First-principles data

the study of adsorption in HSE06 (starting from r2SCAN's structures) gives the (10-1) facet of Hf6N5 [C2/m, #12] an Ead of H using HSE06 of -0.33 eV, an Ead of N using HSE06 of -3.48 eV and a HSE06 adsorption energy of H relative to that of N of 3.14 eV.

the study of adsorption in HSE06 (starting from r2SCAN's structures) predicts that the (011) facet of Mn5V3Ti4 [Amm2, #38] (remark: on one of two sides that nearly tie) has an Ead of H using HSE06 of -1.00 eV, a HSE06 adsorption energy of OH of -1.997 eV and a HSE06 adsorption energy difference E_ads(H) − E_ads(OH) of 1.00 eV.